First-principles data

Calculations on Ag4Ac4O4SeS3 in #107 with DFT (PBEsol) yield a volume of 19 Å³/atom. Calculations on a (001) slab of VTi3C3 in #63 (10.8 Å thick film) with PET-MAD-S 1.6 (machine-learned potential) yield a surface energy of 1.9 J/m2. With DFT (PBEsol), we obtain for Ga2NiCoIr2FeHf in #24 a volume of 13 Å³/atom. Calculations on a (100) slab of VNa2KSe4 in #121 (3.7 Å thick film) with DFT (PBEsol) yield an ionization energy of 5.4 eV. With HSE06 hybrid DFT, we obtain for Sc substituting for W (next to 6 S) in ordered W0.5Mo0.5S1.25Te0.75 in #156 (substituted fraction x = 1/6) (remark: doubtful) a net spin moment of the cell of 0.000 μB and a largest spin moment on one atom of 0.001 μB. With DFT (PBEsol), we obtain for Lu substituting for Mn in manganese monoboride in #63 (12.5% Lu substitution) a density of states within about 0.4 eV of the Fermi level of 0.612 states/eV per atom, a spin polarisation near the Fermi level of 18.14 %, a net spin moment of the cell of 9.879 μB and a largest spin moment on one atom of 1.605 μB. With HSE06+D3, we obtain for a 2D sheet of ordered BiSbSe1.5Te1.5 in #10 (1L nanosheet) an ionization energy of 5.7 eV. Calculations on Nb8CuRh7 in I4/mmm (middle pair) with r2SCAN meta-GGA yield a density of states within about 0.4 eV of the Fermi level of 0.823 states/eV per atom and an interaction energy of the pair (negative for attraction) of -0.012 eV. Calculations on Ni2AuIn2 in P4/mbm with HSE06 hybrid DFT yield a density of states within about 0.2 eV of the Fermi level of 0.371 states/eV per atom. Calculations on a (100) slab of VRb2Cl3F in #71 (8.4 Å thick film) with r2SCAN meta-GGA (remark: not the ground state) yield a net moment of 0.4 μB/atom. Calculations on Fe4DySi2 in #136 with HSE06 hybrid DFT yield a calculated band gap of 0.0 eV. Calculations on BiBa4I5 in #71 with r2SCAN meta-GGA yield a lattice constant a of 5.240 Å, a lattice constant b of 9.455 Å and a lattice constant c of 20.13 Å.